First-principles data

compound & space group & method & result \\
\hline
GaZr2Se4 & P2/m & MGGAC & density of states within about 0.2 eV of the Fermi level 0.375 states/eV per atom \\
Ni2TaIn & P4/mmm & PBEsol+DMFT & largest lasting moment of a d shell in the paramagnet 0.068 μB; largest instantaneous moment of a d shell 1.026 μB; mass enhancement of the quasiparticles 1.170 \\
Rb3ClBr2 & P-3m1 & GGA-PBEsol & hole mass (harmonic mean over directions) 1.707 m_e; shear modulus (Hill average) 7.37 GPa; Young's modulus (Hill average) 18.94 GPa; elastic constant C11 24.01 GPa; elastic constant C12 8.23 GPa \\
Al2IrCrO8 & Cmmm & r²SCAN & net magnetic moment 0.25 μB/atom \\